Simulation summary

MACE-MPA-0 (machine-learned potential) gives RuRh₂Pt [P4/mmm] a shear modulus (VRH average) of 141.5 GPa, a Young's modulus E in the Hill approximation of 365.3 GPa, a second-order elastic constant C11 of 521.7 GPa, a second-order elastic constant C12 of 141.8 GPa, a second-order elastic constant C13 of 219.1 GPa and a second-order elastic constant C33 of 420.3 GPa. PET-OMAD-S+D3(BJ) (machine-learned potential) predicts that GaAl₂Te₃ [C2/m] has a shear modulus (VRH average) of 18.47 GPa, a Young's modulus E in the Hill approximation of 46.13 GPa and a Poisson's ratio (Hill) of 0.249. PET-OMAD-S (machine-learned potential) gives Hf₂GaSi₃ [R3̄m] a shear modulus (VRH average) of 16.07 GPa, a Young's modulus E in the Hill approximation of 46.26 GPa, a second-order elastic constant C11 of 168.7 GPa, a second-order elastic constant C12 of 115.1 GPa, a second-order elastic constant C13 of 116.0 GPa and a second-order elastic constant C33 of 129.5 GPa. PET-MAD-S 1.6 (machine-learned potential) gives Y₄Ga₂N [I4/mmm] a shear modulus (VRH average) of 42.65 GPa, a Young's modulus E in the Hill approximation of 107.5 GPa, a second-order elastic constant C11 of 160.2 GPa, a second-order elastic constant C12 of 40.44 GPa, a second-order elastic constant C13 of 41.53 GPa and a second-order elastic constant C33 of 113.2 GPa. PET-OMat-S (machine-learned potential) gives HfTiCo2W2 [Imm2] a shear modulus (VRH average) of 76.60 GPa, a Young's modulus E in the Hill approximation of 204.1 GPa, a Poisson's ratio (Hill) of 0.332, a polycrystalline longitudinal sound velocity of 4.882 km s⁻¹, a shear sound speed (polycrystalline) of 2.446 km s⁻¹ and a θD from elastic constants of 328.4 K. DFT (PBEsol) gives LuGaO₃ [Imma] a shear modulus (VRH average) of 53.89 GPa, a Young's modulus E in the Hill approximation of 147.3 GPa, a Poisson's ratio (Hill) of 0.367, a polycrystalline longitudinal sound velocity of 5.351 km s⁻¹ and a shear sound speed (polycrystalline) of 2.454 km s⁻¹. PET-MAD-S 1.6 (machine-learned potential) gives NbMo₂ [P4/nmm] a shear modulus (VRH average) of 70.12 GPa, a Young's modulus E in the Hill approximation of 182.8 GPa, a second-order elastic constant C11 of 281.2 GPa, a second-order elastic constant C12 of 96.60 GPa, a second-order elastic constant C13 of 92.51 GPa and a second-order elastic constant C33 of 270.3 GPa. rev-vdW-DF2 predicts that SiSb₂S₄ [R3̄m] has a shear modulus (VRH average) of 26.94 GPa, a Young's modulus E in the Hill approximation of 65.64 GPa, a second-order elastic constant C11 of 100.4 GPa, a second-order elastic constant C12 of 24.50 GPa and a second-order elastic constant C13 of 20.19 GPa. PET-OMAD-S (machine-learned potential) gives Ca2SeH2 [I4/mmm] a shear modulus (VRH average) of 25.18 GPa, a Young's modulus E in the Hill approximation of 66.12 GPa, a second-order elastic constant C11 of 169.5 GPa, a second-order elastic constant C12 of 11.70 GPa, a second-order elastic constant C13 of 3.83 GPa and a second-order elastic constant C33 of 154.0 GPa. WC predicts that ZnPbP₂ [I4̄2d] has a shear modulus (VRH average) of 32.64 GPa, a Young's modulus E in the Hill approximation of 84.09 GPa, a second-order elastic constant C11 of 94.09 GPa, a second-order elastic constant C12 of 55.14 GPa, a second-order elastic constant C13 of 50.22 GPa and a second-order elastic constant C33 of 96.15 GPa. PET-MAD-S 1.6 (machine-learned potential) gives MgCd₄ZnSe₆ [P3m1] a shear modulus (VRH average) of 17.69 GPa, a Young's modulus E in the Hill approximation of 47.44 GPa, a second-order elastic constant C11 of 73.28 GPa, a second-order elastic constant C12 of 38.48 GPa, a second-order elastic constant C13 of 34.44 GPa and a second-order elastic constant C33 of 86.01 GPa. MACE-MPA-0 (machine-learned potential) gives In₄BAs₅ [I4̄] a shear modulus (VRH average) of 23.97 GPa, a Young's modulus E in the Hill approximation of 63.30 GPa, a second-order elastic constant C11 of 85.53 GPa, a second-order elastic constant C12 of 42.94 GPa, a second-order elastic constant C13 of 47.82 GPa and a second-order elastic constant C33 of 80.22 GPa.